Calculated properties

2H-MoSe2 [P63/mmc], interstitial Au
functional: DD-RSH-CAM
dNN(Au–Se) at q = +1: 2.34 Å